bare W(110), Co atom (in C11H10Co2O5; bonded to 5 C and Co, and to W of the surface) of the adsorbed product of the step CCTBA → CO* + C11H10Co2O5* (CCTBA dissociates at its Co-C bond), coverage 0.88 per nm² by RPBE ΔSCF on r²SCAN+rVV10 geometries (remark: its lab check passed, but had no case like this; its calibration, in a metal, may not carry over; the product may have lower forms; less sure for a transition metal in a compound) => Co 2p3/2 binding energy (referenced to the Fermi level, calibrated to one measured line) 779.35 eV
near-interface hydrogen interstitial in a-HfO2/ML-WSe2, 0.4 Å on the monolayer WSe2 side of interface 2, bonded to 1 oxygen at charge +1 but to 1 hafnium at charge -1 by HSE06+D3(BJ) (remark: one site in one model; a metastable level; this method missed its lab check) => thermodynamic charge transition level ε(0/-1) relative to the valence band maximum of monolayer WSe2 0.74 eV, (0/-1) transition level below the conduction band minimum of monolayer WSe2 1.01 eV, thermodynamic charge-state transition energy (0/-1) measured from the valence band top of amorphous HfO2 3.02 eV, conduction band minimum of amorphous HfO2 minus the (0/-1) charge transition level 2.53 eV
Ru(C2H5)Cl(CO)3* on Al/Ru-terminated RuAl(110) by rev-vdW-DF2 (remark: a ligand is bound by another atom than usual) => longest Ru-C bond length in the adsorbate 2.14 Å, d(C–C) in the adsorbate 1.51 Å, Ru–O bond length in the adsorbate 2.29 Å, C–O bond length in the adsorbate 1.24 Å, Ru–Cl bond length in the adsorbate 2.60 Å
clean Pt(111) single-crystal surface, ordered monolayer of the phosphonic acid C6H2F5O3P (R-PO(OH)2 → RPO3H* + ½ H2, R = pentafluorophenyl), packing density 4.28 molecules/nm², 2 per supercell by BEEF-vdW on rev-vdW-DF2 geometries (remark: not checked against measurements) => monolayer formation energy per molecule from the uncoated substrate and the vapor (negative values favorable) -0.51 eV, work function Φ of the uncoated substrate 5.92 eV
bare Ir(111), C atom (bonded to O and 2 C; one of 3 alike) of intact adsorbed Ir(acac)3, coverage 0.63 per nm² by RPBE ΔSCF on r²SCAN+rVV10 geometries (remark: its lab check passed, but had no case like this; a charge-transfer final state, so the main line may lie higher) => C 1s binding energy (referenced to the Fermi level, calibrated to one measured line) 285.95 eV
zinc-blende InP in F-43m, P on In's site, charge +1, spin 1/2, about C3v symmetry, nucleus: In with 4 P at 2.55 to 2.57 Å, 2.57 Å from the atom with the most spin, mean of 3 alike by r²SCAN on HSE06 geometries (remark: its structure isn't quite that of the measured centre) => spin-up minus spin-down electron count in the atom's Voronoi cell 0.014 electrons
polar orthorhombic (Pca21) HfO2 with Li on 6.25% of the cation sites and compensating vacancies on 4.69% of the O sites, relaxed lattice parameters and positions (zero stress), one Hf30Li2O61 SQS, no configurational averaging by r²SCAN+rVV10 => direction-averaged clamped-strain static permittivity 23.7, εa at fixed strain (static, long axis) 19.5, clamped static relative permittivity along b 23.1, clamped static relative permittivity along the polar axis c 28.4
inward diffusion of P at the Co/Si-terminated CoSi2(110) surface, 1.2 P atoms/nm², from its most stable site on the surface to that up to 2.15 Å deep by r²SCAN+rVV10 + harmonic transition-state theory on rescaled rev-vdW-DF2 geometries and vibrations (remark: not checked against measurements; the saddle leads to a state with a displaced host atom) => log₁₀(k/s⁻¹) at 200 °C -29.0, log₁₀(k/s⁻¹) at 300 °C -21.7, log₁₀(k/s⁻¹) at 400 °C -16.6
vacant O site with NH introduced, near the interface of amorphous HfO2 on amorphous In2O3, 2.4 Å from interface 1 on the amorphous In2O3 side by TASK (remark: one site in one model; a metastable level in HSE06; the glass itself may hold the carrier; the passivant doesn't stay bonded at the defect; includes a wider rearrangement of the stack; the same calculation in HSE06 missed its lab check) => thermodynamic charge-state transition energy (+4/+3) measured from the valence band top of amorphous In2O3 0.67 eV
regular Si-Si bond with added 2 H near the interface of SiO2 on relaxed Si0.25Ge0.75(001), Si0.25Ge0.75 side of interface 2, d = 0.7 Å by HISS (remark: one site in one model; shallow levels aren't counted) => stable charge state q for EF anywhere in the Si0.25Ge0.75 band gap 0.00 e
hexagonal lanthana in P-3m1, O interstitial complexed with a Hf-on-La substitution, charge -1, C3 but nearly C3v symmetry, local vibrational mode: the 3rd highest of 4, mostly of atoms other than the defect's O, 2-fold degenerate by RPBE at r²SCAN's lattice (remark: its lab check passed, but had no case like this; the structure may be metastable in r2SCAN; may lie within the host's longitudinal optical band) => harmonic vibrational wavenumber 548 cm^-1
HZO (HfZrO4) in Pc, Sc-on-Hf substitution complexed with a N-on-O substitution, C1-symmetry defect of charge +1 at a 3-fold coordinated oxygen site, polar orthorhombic structure with alternating (001) layers of hafnium and zirconium by HSE06 at r²SCAN's lattice => length of the defect's N-O bond 1.379 Å
free-standing brookite TiO2(111) slab with 6 cation layers, hkl relative to a 9.2 Å × 5.4 Å × 5.1 Å cell, unpassivated by r²SCAN+rVV10 (remark: not checked against measurements) => mean bond length of surface oxygen with 2 cation neighbours 1.83 Å, Bader partial charge averaged over surface oxygen atoms bridging 2 cations -1.06 e, mean bond length of surface oxygen with 3 cation neighbours 1.97 Å, Bader partial charge averaged over surface oxygen atoms bridging 3 cations -1.19 e
rhodium silicide (RhSi) in Pnma, Ca diffusion via vacancies, Si sublattice, paired with V_Si, lattice parameters b < a < c by DFT-r2SCAN => Bader charge on Ca at the saddle point 1.24 e, magnetic moment of Ca at the transition state 0 μB, V_rel (saddle point) 10.9 Å^3, minimum Ca-Rh distance at the transition state 2.59 Å, minimum Ca-Si distance at the transition state 2.81 Å
gaseous GaCl3(NHMe2), name: trichloro(dimethylamine)gallium by binary-encounter-Bethe (BEB) theory on Hartree-Fock orbitals with an ωB97M-V threshold (remark: this method missed its lab check) => maximum of the total ionization cross section σ_ion(E) for electron collisions 19.0 Å²
GaAs in F-43m, Ti on Ga's site at the As core of the 90° Shockley partial, Burgers vector 1/6⟨112⟩, line along ⟨110⟩, glide plane (111), core structure: glide set, with the double-period reconstruction, one defect per 16.0 Å of line by dielectric-dependent r²SCAN hybrid on r²SCAN geometries (remark: the same calculation in r2SCAN missed its lab check in Si; includes the potential of a charged line, which depends on the cell) => Eb to the dislocation (Eb > 0 attractive), EF at midgap, q_core = -1, q_bulk = 0 0.91 eV
hydroxylated monoclinic HfO2(001) (7.6 bridging OH per nm²) with adsorbed H2O2, intact molecule, surface coverage 0.95 nm^-2 by r²SCAN+rVV10 => adsorbate net charge from Bader analysis -0.01 e, adsorption-induced vacuum level shift -0.17 eV
beta-Si3N4 in P63/m, B on Si's site next to Ti on Si's site, in its lowest form at each charge by DFT-r2SCAN (remark: the supercell may bias an open shell's anisotropy; not checked against measurements) => formation energy sensitivity to equibiaxial tensile strain in the (001) plane for the defect with charge 0, ∂E_form/∂ε -30 meV/%, minimum ∂E_form/∂ε over orientations, uniaxial tension along [100] with lateral relaxation, charge state 0 -63 meV/%, dE_f/dε for uniaxial stress ∥ [100] (ε > 0 in tension, q = 0, max. over orientations) 22 meV/%
Ga-Zn-O in the amorphous phase (Ga:Zn at. ratio 1:2), Zn atom (bonded to 4 O at 1.91 to 2.14 Å), quenched structure 5, no defects by LAK on r²SCAN geometries (remark: such values missed their lab check; a learned potential made the glass) => ⁶⁷Zn NMR quadrupolar coupling parameter C_Q 25.5 MHz
gas-phase ion-pair formation e⁻ + Ni(OH)(hfac) → Ni(OH)⁺ + hfac⁻ + e⁻, hfac: hexafluoroacetylacetonato by ωB97M-V//ωB97X-D3(BJ) (remark: not checked against measurements) => 0 K thermochemical limit for the reaction 8.68 eV
amorphous In-Ga-Zn-O (In:Ga:Zn = 3:1:2), O atom (bonded to 2 In, 1 Ga and 1 Zn; 3.38 Å from the defect) at interstitial H (charge -1; as a hydroxyl; nearest metals Zn at 2.6 Å, In at 2.8 Å, Ga at 2.8 Å, In at 2.8 Å and Zn at 2.9 Å) by DFT-r2SCAN (remark: not checked against measurements; a learned potential made the glass; it may ionize in a larger cell; metals trap two of the electrons, and in HSE06 such forms are almost never as stable as charge +1; without the cell's charged background, about 0.2 eV higher per unit of positive charge; with the core hole its sign may differ) => initial-state O 1s core-level binding energy shift relative to the O average in the defect-free film 0.25 eV, defect-induced initial-state shift in the O 1s binding energy of the same atom 0.12 eV
silicon (Si), Cr interstitial defect complexed with substitutional In, charge +1, spin 2, about Cs symmetry, nucleus: Si with 4 Si at 2.33 to 2.41 Å and 1 Cr at 2.56 Å, 2.56 Å from the atom with the most spin by r²SCAN on HSE06 geometries (remark: the isotropic part lacks core polarization) => isotropic HFCC of ²⁹Si 8.06 MHz, axial component b of the ²⁹Si hyperfine tensor (A∥ = a + 2b) 0.84 MHz
CH3CHCHC* → CH2CHCHC* + H* step on a η2-CuAl(001) slab with Al/Cu termination, Miller indices referred to axes b < c < a by rev-vdW-DF2 => C–H distance in the transition state, breaking bond 1.78 Å, abs(ν_imag) at the TS, rigid slab 536 cm^-1, Q_ads^TS (Bader, net) -2.02 e, ZPE difference between transition state and initial state -0.15 eV
a shorted capacitor of wurtzite Zn0.67Mg0.33O (0001) between Mo-ended MoN(0001) electrodes, 8 cation planes thick, ordered alloy with zigzag chains of the rarer cation, NiAs-type MoN strained to fit the film, single domain, at the interface that the polarization points toward by r²SCAN+rVV10 (remark: not checked against measurements; an interface reacted; the film reconstructed here) => d_int (last cation plane of the film to first plane of the electrode) 2.36 Å, buckling of the first electrode layer 0.09 Å, Bader charge per unit area of the electrode half nearer the interface 1.87 e/nm², Bader atomic charge averaged over the film's outermost O atoms -1.37 e, greatest out-of-plane protrusion of the film's O atoms past its interfacial cation layer 0.76 Å